Simulation summary

Calculations on GaTiVO6 (#102) with r2SCAN meta-GGA yield an electron mass (in the ab plane) of 4.3 m_e and an electron mass (along c) of 1.6 m_e.
Calculations on K3V3O8 (#164) with r2SCAN+U yield an electron mass (in the ab plane) of 49 m_e.
Calculations on HgZnS2 (Pmn21) with r2SCAN meta-GGA yield an electron mass (along b) of 0.12 m_e, an electron mass (along a) of 0.13 m_e and an electron mass (along c) of 0.14 m_e.
Calculations on CsAgOsCl6 (#5) with r2SCAN+rVV10 yield an electron mass (normal to the bc plane) of 32 m_e.